DFT results

r2SCAN gives the (1 1 0) surface plane of Zr-Zn-In compound Zr<sub>2</sub>ZnIn (space group Pmmm) (thickness t = 7.4 Å) a specific surface energy of 1.52 J/m2.
r2SCAN gives scandium platinum phosphide (ScPt<sub>5</sub>P) (space group P4/mmm) a lattice parameter along the a axis of 3.965 Å and a c-axis length of 6.919 Å.